First-principles data

Compound; Symmetry; Theory; Result
YGa5Al; P4/mmm; DFT-r2SCAN; "imaginary part of the interband dielectric function at 3 eV 11; imaginary part of the interband dielectric function at 5 eV 4.3"
NiAs-type nickel bismuthide; -; DFT-r2SCAN; "imaginary part of the interband dielectric function at 0.5 eV 69; imaginary part of the interband dielectric function at 0.75 eV 61; imaginary part of the interband dielectric function at 1 eV 45; imaginary part of the interband dielectric function at 1.25 eV 25; imaginary part of the interband dielectric function at 1.5 eV 21; imaginary part of the interband dielectric function at 2 eV 15"
HfTiV₄; F4̄3m, #216; DFT-r2SCAN; "imaginary part of the interband dielectric function at 3 eV 20; imaginary part of the interband dielectric function at 5 eV 10"
Ca3Ag2Au2; Cmmm; DFT-r2SCAN; "imaginary part of the interband dielectric function at 0.5 eV 57; imaginary part of the interband dielectric function at 0.75 eV 28; imaginary part of the interband dielectric function at 1 eV 26; imaginary part of the interband dielectric function at 1.25 eV 16; imaginary part of the interband dielectric function at 1.5 eV 11; imaginary part of the interband dielectric function at 2 eV 6.5"
Ni₂RhZr₅; I4/mcm, #140; DFT-r2SCAN; "imaginary part of the interband dielectric function at 0.5 eV 101; imaginary part of the interband dielectric function at 0.75 eV 80; imaginary part of the interband dielectric function at 1 eV 54; imaginary part of the interband dielectric function at 1.25 eV 44; imaginary part of the interband dielectric function at 1.5 eV 30; imaginary part of the interband dielectric function at 2 eV 22"
CaMgPt; Pnma, #62; DFT-r2SCAN; "imaginary part of the interband dielectric function at 0.5 eV 53; imaginary part of the interband dielectric function at 0.75 eV 29; imaginary part of the interband dielectric function at 1 eV 24; imaginary part of the interband dielectric function at 1.25 eV 26; imaginary part of the interband dielectric function at 1.5 eV 25; imaginary part of the interband dielectric function at 2 eV 19"
BaPb₃Pt; I4mm, #107; DFT-r2SCAN; "imaginary part of the interband dielectric function at 3 eV 13; imaginary part of the interband dielectric function at 5 eV 6.3"
NiYZn; Pmma, #51; DFT-r2SCAN; "imaginary part of the interband dielectric function at 3 eV 11; imaginary part of the interband dielectric function at 5 eV 5.2"
Bi₂Mg₅Pt₂; Cmce, #64; DFT-r2SCAN; "imaginary part of the interband dielectric function at 0.5 eV 72; imaginary part of the interband dielectric function at 0.75 eV 70; imaginary part of the interband dielectric function at 1 eV 50; imaginary part of the interband dielectric function at 1.25 eV 47; imaginary part of the interband dielectric function at 1.5 eV 34; imaginary part of the interband dielectric function at 2 eV 26"
AsCuPd₃; P2₁/m, #11; DFT-r2SCAN; "imaginary part of the interband dielectric function at 3 eV 11; imaginary part of the interband dielectric function at 5 eV 6.8"
Mg4PdPt3; R-3m; DFT-r2SCAN; "imaginary part of the interband dielectric function at 3 eV 7.1; imaginary part of the interband dielectric function at 5 eV 4.6"
Au₆Pd₅Ti; Cmmm, #65; DFT-r2SCAN; "imaginary part of the interband dielectric function at 0.5 eV 82; imaginary part of the interband dielectric function at 0.75 eV 57; imaginary part of the interband dielectric function at 1 eV 47; imaginary part of the interband dielectric function at 1.25 eV 57; imaginary part of the interband dielectric function at 1.5 eV 41; imaginary part of the interband dielectric function at 2 eV 23"
C₂Ni₄Sr; Cmmm, #65; DFT-r2SCAN; "imaginary part of the interband dielectric function at 3 eV 11; imaginary part of the interband dielectric function at 5 eV 3.7"
AgCuZn₃; Pnma, #62; DFT-r2SCAN; "imaginary part of the interband dielectric function at 0.5 eV 32; imaginary part of the interband dielectric function at 0.75 eV 9.8; imaginary part of the interband dielectric function at 1 eV 5.6; imaginary part of the interband dielectric function at 1.25 eV 15; imaginary part of the interband dielectric function at 1.5 eV 29; imaginary part of the interband dielectric function at 2 eV 20"
Ga₂Pd₃S₂; R3̄m, #166; DFT-r2SCAN; "imaginary part of the interband dielectric function at 0.5 eV 96; imaginary part of the interband dielectric function at 0.75 eV 42; imaginary part of the interband dielectric function at 1 eV 22; imaginary part of the interband dielectric function at 1.25 eV 20; imaginary part of the interband dielectric function at 1.5 eV 15; imaginary part of the interband dielectric function at 2 eV 9.6"
AlGaZn₄; F4̄3m, #216; DFT-r2SCAN; "imaginary part of the interband dielectric function at 0.5 eV 311; imaginary part of the interband dielectric function at 0.75 eV 150; imaginary part of the interband dielectric function at 1 eV 104; imaginary part of the interband dielectric function at 1.25 eV 49; imaginary part of the interband dielectric function at 1.5 eV 33; imaginary part of the interband dielectric function at 2 eV 14"
Li9Al4; C2/m; DFT-r2SCAN; "imaginary part of the interband dielectric function at 3 eV 17; imaginary part of the interband dielectric function at 5 eV 2.7"
Al₁₂Ca₂Cu₇; P3̄, #147; DFT-r2SCAN; "imaginary part of the interband dielectric function at 3 eV 15; imaginary part of the interband dielectric function at 5 eV 4.6"
BTaV; Pnma, #62; DFT-r2SCAN; "imaginary part of the interband dielectric function at 0.5 eV 72; imaginary part of the interband dielectric function at 0.75 eV 51; imaginary part of the interband dielectric function at 1 eV 35; imaginary part of the interband dielectric function at 1.25 eV 29; imaginary part of the interband dielectric function at 1.5 eV 27; imaginary part of the interband dielectric function at 2 eV 23"
La8IrPt2C; P2/m; DFT-r2SCAN; "imaginary part of the interband dielectric function at 0.5 eV 61; imaginary part of the interband dielectric function at 0.75 eV 38; imaginary part of the interband dielectric function at 1 eV 32; imaginary part of the interband dielectric function at 1.25 eV 28; imaginary part of the interband dielectric function at 1.5 eV 19; imaginary part of the interband dielectric function at 2 eV 14"
Ga₂IrRuY; I4̄m2, #119; DFT-r2SCAN; "imaginary part of the interband dielectric function at 0.5 eV 108; imaginary part of the interband dielectric function at 0.75 eV 64; imaginary part of the interband dielectric function at 1 eV 30; imaginary part of the interband dielectric function at 1.25 eV 19; imaginary part of the interband dielectric function at 1.5 eV 18; imaginary part of the interband dielectric function at 2 eV 18"
B₈CrTa₃; P6/mmm, #191; DFT-r2SCAN; "imaginary part of the interband dielectric function at 0.5 eV 104; imaginary part of the interband dielectric function at 0.75 eV 90; imaginary part of the interband dielectric function at 1 eV 63; imaginary part of the interband dielectric function at 1.25 eV 36; imaginary part of the interband dielectric function at 1.5 eV 29; imaginary part of the interband dielectric function at 2 eV 19"
In₅Y₃; Cmmm, #65; DFT-r2SCAN; "imaginary part of the interband dielectric function at 3 eV 15; imaginary part of the interband dielectric function at 5 eV 6.9"
SiTbTi; P4/nmm, #129; DFT-r2SCAN; "imaginary part of the interband dielectric function at 0.5 eV 27; imaginary part of the interband dielectric function at 0.75 eV 22; imaginary part of the interband dielectric function at 1 eV 21; imaginary part of the interband dielectric function at 1.25 eV 22; imaginary part of the interband dielectric function at 1.5 eV 15; imaginary part of the interband dielectric function at 2 eV 18"
Au₆SnSr₂Zn; C2/m, #12; DFT-r2SCAN; "imaginary part of the interband dielectric function at 3 eV 5.4; imaginary part of the interband dielectric function at 5 eV 4.5"
Si₃SrZn₄; P4/mmm, #123; DFT-r2SCAN; "imaginary part of the interband dielectric function at 3 eV 24; imaginary part of the interband dielectric function at 5 eV 6.6"
Co₅TaV₂; I4/mmm, #139; DFT-r2SCAN; "imaginary part of the interband dielectric function at 0.5 eV 47; imaginary part of the interband dielectric function at 0.75 eV 30; imaginary part of the interband dielectric function at 1 eV 30; imaginary part of the interband dielectric function at 1.25 eV 25; imaginary part of the interband dielectric function at 1.5 eV 26; imaginary part of the interband dielectric function at 2 eV 29"
NiAs-type AlP; P63/mmc; DFT-r2SCAN; "imaginary part of the interband dielectric function at 3 eV 14; imaginary part of the interband dielectric function at 5 eV 23"
Ag₂AlZn; Pmm2, #25; DFT-r2SCAN; "imaginary part of the interband dielectric function at 0.5 eV 57; imaginary part of the interband dielectric function at 0.75 eV 37; imaginary part of the interband dielectric function at 1 eV 39; imaginary part of the interband dielectric function at 1.25 eV 43; imaginary part of the interband dielectric function at 1.5 eV 27; imaginary part of the interband dielectric function at 2 eV 16"
beta-Ni₃Sb; -; DFT-r2SCAN; "imaginary part of the interband dielectric function at 0.5 eV 8.0; imaginary part of the interband dielectric function at 0.75 eV 11; imaginary part of the interband dielectric function at 1 eV 14; imaginary part of the interband dielectric function at 1.25 eV 13; imaginary part of the interband dielectric function at 1.5 eV 10; imaginary part of the interband dielectric function at 2 eV 7.5"
LaNi₄P₃; P4/mmm, #123; DFT-r2SCAN; "imaginary part of the interband dielectric function at 3 eV 7.7; imaginary part of the interband dielectric function at 5 eV 8.6"
GdNiP; P63/mmc; DFT-r2SCAN; "imaginary part of the interband dielectric function at 3 eV 7.9; imaginary part of the interband dielectric function at 5 eV 8.4"